SevenNet-l3i5 (machine-learned potential) predicts that a Te(S) center in BaMgS2O8 (R-3) (1 in 8) has a ΔE_sub of 3.6 eV.

HSE gives a Pb(In) center in Au-In compound Au5In (P4/mmm) (1 in 4) a ΔE_sub of 0.7 eV.

HSE predicts that an Al(Pb) center (site 2 of 2) in lead tin mercury selenide (Pb3Sn2HgSe6) (P-1) (1 in 9) (remark: doubtful: it includes the strain energy of another functional's geometry) has a ΔE_sub of -0.3 eV.

HSE gives a Pb(Au) center in gold cobalt sulfide (AuCoS2) (P2/c) (1 in 8) a ΔE_sub of 0.7 eV.

rVV10 predicts that an Al(Sn) center in ZrSnS2Se2 (P-1) (1 in 4) has a ΔE_sub of -0.8 eV.

GGA-PBEsol predicts that a Zn(Mg) center (site 2 of 3) in Ba-Mg-In-Ga compound Ba2Mg4InGa3 (P-4m2) (1 in 16) has a ΔE_sub of 0.1 eV.

DFT-LDA predicts that Cd substituting for Zn in Zn3Ga5 (R-3m) (1 in 12) (remark: doubtful: it includes the strain energy of another functional's geometry) has a ΔE_sub of 0.2 eV.

r²SCAN predicts that Ce substituting for Ti in TiO2-II (Pbcn) (1 in 8) (remark: doubtful: it includes the strain energy of another functional's geometry) has a ΔE_sub of 0.0 eV.

HSE predicts that a Sb(S) center (site 3 of 4) in Hg2Zn3S4Se (Cm) (1 in 20) has a ΔE_sub of 2.7 eV.

r²SCAN predicts that an O(N) center in In4NP3 (Pmm2) (1 in 4) has a ΔE_sub of -2.4 eV.

DFT-LDA gives a Bi(Zn) center (site 1 of 3) in magnesium cadmium zinc sulfide (MgCdZn6S8) (P-42m) (1 in 12) (remark: doubtful: it includes the strain energy of another functional's geometry) a ΔE_sub of 3.2 eV.

r²SCAN predicts that Ag substituting for Zn in LaZnSi (P-6m2) (1 in 8) has a ΔE_sub of 0.5 eV.

HSE predicts that a N(C) center in Sc4C2SSe (P-6m2) (1 in 8) has a ΔE_sub of -2.3 eV.

GGA-PBEsol gives an Ir(Sn) center in CZTSe (I-42m) (1 in 4) a ΔE_sub of 2.1 eV.

HSE predicts that a Pd(Cu) center (site 4 of 4) in Cu-Al compound Cu11Al (P-62m) (1 in 33) has a ΔE_sub of -0.5 eV.

PET-OMat-S (machine-learned potential) gives Al substituting for Ni (site 5 of 5) in Mn4Fe3Ni5 (Cm) (1 in 15) (remark: not the ground state) a ΔE_sub of -0.9 eV.

GAM gives a Pb(Al) center (8-fold site) in Ru-Rh-Al compound RuRh2Al3 (P4/mmm) (1 in 12) (remark: doubtful: it includes the strain energy of another functional's geometry) a ΔE_sub of 3.3 eV.

r2SCAN+D4 gives a Hg(Ga) center in calcium gallium arsenide (CaGa2As2) (P63/mmc) (1 in 28) (remark: doubtful) a ΔE_sub of 0.7 eV.

SCAN gives an Al(Sc) center (6-fold site) in scandium chloride (Sc7Cl12) (R-3) (1 in 14) (remark: doubtful: it includes the strain energy of another functional's geometry) a ΔE_sub of 3.2 eV.

r²SCAN predicts that a La(Zr) center in ZrGe2O6 (C2/c) (1 in 4) has a ΔE_sub of 3.3 eV.

PET-OMat-S (machine-learned potential) predicts that a Zn(Fe) center in Fe-Pt-Ni compound Fe2PtNi (I4/mmm) (1 in 16) has a ΔE_sub of -0.3 eV.

r²SCAN predicts that a Mg(Au) center in CaYAuSeTe2 (Cmcm) (1 in 6) has a ΔE_sub of -0.9 eV.

GGA-PBEsol predicts that Ti substituting for Sc in ScGeTaO6 (P42nm) (1 in 4) has a ΔE_sub of 1.5 eV.

r²SCAN predicts that a Hf(V) center (next to 8 V) in V-Rh compound V8Rh (I4/mmm) (1 in 24) has a ΔE_sub of 1.0 eV.